Computed values

compound  symmetry  case  theory  remark  ¹⁷⁷Hf isotropic hyperfine parameter a_iso [MHz]  dipolar ¹⁷⁷Hf hyperfine coupling constant T (A∥ = a_iso + 2T) [MHz]
monoclinic HfO2  P21/c  Lu on Hf's site next to Ti on Hf's site, charge 0, spin 1/2, about C1 symmetry, nucleus: Hf with 7 O at 2.04 to 2.27 Å, 2.27 Å from the atom with the most spin  HSE  hardly checked against measurements for such a metal; the isotropic part lacks core polarization  -12.9  -0.61